First-principles data

Within GGA-PBEsol, B on Si's site in beta-Si3N4 (P63/m) (charge -1) is found to have a distance from B to N (the nearest N) of 1.60 Å, a stretching force constant between B and N (the nearest N) of 5.2 eV/Å², a distance from B to N (the 2nd nearest N) of 1.62 Å, a stretching force constant between B and N (the 2nd nearest N) of 4.6 eV/Å², a distance from B to N (the 3rd to 4th nearest N) of 1.62 Å and a stretching force constant between B and N (the 3rd to 4th nearest N) of 4.2 eV/Å².